formula; space group; system; method; result
GaInNAs; Cm; (010) slab, 3.7 Å thick layer; r2SCAN+rVV10; electron affinity (EA) 3.67 eV
intermetallic Sc2Au3Ag; P4mm; (110) slab, 9.9 Å thick layer; r2SCAN+SOC; density of states N(E) averaged over approximately E_F ± 0.2 eV 0.527 states/eV per atom
Pd3NiSe8; C2/m; sheet, 1 layer; r2SCAN+D3(BJ); enthalpy of formation -0.19 eV/atom
VNiGa; P63/mmc; neutral Ga vacancy, 36-atom cell; r2SCAN+rVV10; density of states N(E) averaged over approximately E_F ± 0.4 eV 0.875 states/eV per atom